the aqueous cleavage of the Ti-N bond of Ti(OH)3-NHTi(OH)3 (a cluster model of the oxidised surface of a nitride of Ti) by NH3 (3 further explicit waters, etchant at 1 mol/L, a path on which the metal first binds the new group) was studied in r²SCAN-D4/SMD//B3LYP-D4 (remark: this method missed its lab check; no saddle was found, so a constrained structure stands in for it; includes the metal's uptake of water; the metal may hold too few waters; forms with a further bridge, which can be much lower, were left out), where its relative free energy of TS2 at 25 °C (Ti-N cleavage, separated reactants taken as zero) equals -21.7 kJ/mol.
Within RPBE, a single Cr atom adsorbed at an A-type, square-microfaceted step of Cu(111) (remark: the same calculation in r2SCAN+rVV10 missed its lab check on barriers) is found to have an energy barrier for adatom hops across the upper terrace of 0.032 eV, a step-edge diffusion barrier (hopping along the step's foot) of 0.201 eV, an E_hop for descent over the step (from the upper edge) of 0.522 eV, an E_ES (hopping), descent saddle relative to terrace saddle of 0.506 eV, a step-descent barrier by exchange, from the upper step edge of 0.405 eV and an excess energy of the exchange-descent transition state over the terrace-diffusion transition state of 0.389 eV.
Ta(i) in ordered In0.25Al0.75P (P-43m) (ordered alloy, chemical potentials referenced to the elemental phases) was studied in r²SCAN with HSE06 band edges (remark: a lower state may be missing; not checked against measurements), where its formation energy with the Fermi level at midgap equals 3.58 eV and its defect charge state q (E_F at midgap) equals 2 e.
Randomly distributed substitutional Zn on Ru sites in AlRu (Pm-3m) (2.8 defects per 100 lattice sites, i.e. 6% of the Ru sublattice) was studied in GGA-PBEsol, where its d_min(Zn–Zn) equals 3.20 Å, its d_min(Zn–Ru) equals 2.75 Å, its d_min(Zn–Al) equals 2.58 Å, its d_min(Ru–Ru) equals 2.91 Å, its d_min(Ru–Al) equals 2.48 Å and its d_min(Al–Al) equals 2.77 Å.